Formula & Space group & Case & Method & Result & measured \\
\hline
cesium sodium titanium telluride Cs2Na2TiTe4 & No. 21 & - & r²SCAN+rVV10 & hole effective mass along the b axis 0.72 m0; hole effective mass along a 1.1 m0; hole eff. mass (c direction) 1.2 m0 & - \\
lanthanum indium fluoride La2InF2 & No. 139 & - & r2SCAN & number of electrons in occupied 5p states per In atom 2.3; normalized first moment of the occupied In 5p projected density of states about EF -1.28 eV; number of electrons in occupied 2p states per F atom 5.5; normalized first moment of the occupied F 2p projected density of states about EF -8.12 eV & - \\
SiSe2 & No. 140 & - & HSE06 & calculated band gap 2.51 eV & SiSe2 (phase not stated): band gap = 2.4 eV \\
strontium nickel silicide Sr2Ni5Si4 & No. 12 & - & r2SCAN & elastic constant C46 -13.5 GPa & - \\
Pt-Cu-Ga compound Pt6CuGa & No. 225 & - & r2SCAN & σ_abs/V for a small spherical nanoparticle in water at λ = 400–700 nm 13 μm²/μm³; σ_abs/V for a small spherical nanoparticle in water at λ = 700–1350 nm 3.4 μm²/μm³ & - \\
La-Sc-Sn compound LaScSn6 & No. 123 & 119Sn Mössbauer spectrum & r2SCAN & average isomer shift relative to CaSnO3 or SnO2 2.49 mm/s & - \\
MgMnFeO4 & P4122 & - & r²SCAN+U & me* 0.96 m0 & - \\
scandium indium fluoride ScIn2F5 & No. 15 & - & r2SCAN & Sc-site Vzz 2.78 ×10²¹ V/m²; EFG asymmetry parameter η at the Sc site 0.64; size of the Sc NMR quadrupolar coupling CQ 14.8 MHz; highest NQR transition frequency for Sc 3.03 MHz; In-site Vzz -7.31 ×10²¹ V/m²; EFG asymmetry parameter η at the In site 0.90 & - \\